DFT results

Calculations on Ca2SeSO6 (Pmn2_1) with revPBE (remark: doubtful: it includes the strain energy of another functional's geometry) yield an enthalpy of mixing ΔH_mix from the Pnma end members CaSeO3 and CaSO3 of 6.269 meV/atom.